DFT results

We ran rev-vdW-DF2 on r²SCAN+rVV10 geometries on one triplet O2 molecule in Al3O3N in non-crystalline form (remark: not checked against measurements; a learned potential made the glass; the search can miss sites where the gas takes an electron or reacts; for the intact gas, which may also react with the glass; may be too low, as a cell with no path isn't counted; in some cells the gas reacts beyond the saddle, or the gas is partly an ion, which semilocal DFT favours, or some of the gas's spin passes to the glass, or another electronic state may be lower, or the barrier is only a lower bound for its path, or a lower path may be missing) and found that its median diffusion activation energy ED (4 cells, maximum along the most favourable pathway through the glass, measured from the most stable site) is 3.17 eV.
We ran r²SCAN+rVV10 on one CO2 molecule in borosilicate glass with an atomic ratio B:Si = 4:15 (modeled as Si30B8O72) (at one cell's bottleneck, in a ring of 8 Si, 2 B and 10 O atoms, centred 1.78 Å from the nearest atom of the undisturbed glass, closest contact C to O 2.39 Å) (remark: not checked against measurements; the glass is a bond-switching model; a lower site may be missing) and found that its activation energy for diffusion, from the most stable site to the top of the easiest path through the glass is 1.39 eV.
We ran r²SCAN+rVV10 on one Kr atom in Al2SiO5 in non-crystalline form (at one cell's bottleneck, in a ring of 3 Al, 3 Si and 6 O atoms, centred 2.19 Å from the nearest atom of the undisturbed glass, closest contact Kr to O 2.56 Å) (remark: not checked against measurements; a learned potential made the glass; bonds of the glass change; counted from a lower form of the glass) and found that its activation energy for diffusion, from the most stable site to the top of the easiest path through the glass is 2.56 eV.